First-principles data

N12 run on brookite O₂Ti, shear strain of +2.25% between the [100] and [001] directions finished: strain-induced change in total energy = 1.709 meV atom⁻¹, σ_shear = 2.302 GPa
BLYP run on herzenbergite (SSn), biaxial ε∥ = +3%, (100) plane (remark: doubtful: it relaxed to a cell whose proportions differ from the given one's by over 8%) finished: strain-induced change in total energy = 6.024 meV atom⁻¹, ⟨σ∥⟩ (tension positive) = 0.994 GPa
SevenNet-0 (machine-learned potential) run on Nb₂O₆Sn (C2/c), -3.6% axial strain along [100] at fixed cross-section finished: strain-induced change in total energy = 8.469 meV atom⁻¹, stress along the uniaxial loading direction (positive for tension) = -5.652 GPa
r2SCAN run on Cs3RbTe2 (P-4m2), +1.5% biaxial strain in the (001) plane finished: strain-induced change in total energy = 1.465 meV atom⁻¹, ⟨σ∥⟩ (tension positive) = 0.268 GPa
vdW-DF3-opt1 run on O₉Se₄ (R3̄), biaxial ε∥ = -3%, (0001) plane finished: strain-induced change in total energy = 14.68 meV atom⁻¹, ⟨σ∥⟩ (tension positive) = -6.642 GPa
SevenNet-l3i5 (machine-learned potential) run on Mg2Zn2S3Te (R3m), +1.5% biaxial strain in the (0001) plane, other dimensions held finished: strain-induced change in total energy = 3.707 meV atom⁻¹, ⟨σ∥⟩ (tension positive) = 1.602 GPa
rigid-ion Morse (force field) run on Al₂MgO₄ spinel (Fd3̄m), under uniaxial strain of +1% in the [110] direction finished: strain-induced change in total energy = 0.631 meV atom⁻¹, stress along the uniaxial loading direction (positive for tension) = 2.135 GPa
MACE-MPA-0 (machine-learned potential) run on GaNiPt₂ (P4/mmm), shear strain of +4.5% between the [001] and [100] directions finished: strain-induced change in total energy = 7.817 meV atom⁻¹, σ_shear = 3.984 GPa
r2SCAN+rVV10 run on SSeSi (Ima2), biaxial ε∥ = -1%, (010) plane finished: strain-induced change in total energy = 0.883 meV atom⁻¹, ⟨σ∥⟩ (tension positive) = -0.536 GPa
PBEsol run on CFO₃RbSr (P6̄m2), biaxial ε∥ = +2%, (101̄0) plane finished: strain-induced change in total energy = 3.674 meV atom⁻¹, ⟨σ∥⟩ (tension positive) = 1.713 GPa
PBEsol+SOC run on AlAs, shear strain of +4.5% between the [001] and [110] directions finished: strain-induced change in total energy = 7.430 meV atom⁻¹, σ_shear = 2.308 GPa
PET-OMat-S (machine-learned potential) run on Ag₅Sn (P6̄2m), biaxial ε∥ = +2%, (0001) plane finished: strain-induced change in total energy = 5.183 meV atom⁻¹, ⟨σ∥⟩ (tension positive) = 2.002 GPa